Calculated properties

formula & system & method & remark & C_Q (e²qQ/h) of ¹⁷O [MHz] & EFG asymmetry parameter η \\
\hline
amorphous InGaZnO4 of low density (5.24 g/cm³) & O atom (bonded to 2 Ga and 1 Zn; 2.96 Å from the defect) at an O vacancy holding two H (charge +2; as one H on metal and a hydroxyl; the missing O was bonded to 2 Ga and 2 Zn; nearest metals Ga at 1.8 Å, Ga at 1.9 Å, Zn at 2.6 Å, Zn at 3.4 Å and Zn at 3.6 Å) & DFT-r2SCAN & such values missed their lab check; a learned potential made the glass; includes a lasting rearrangement of the glass & 5.21 & 0.70 \\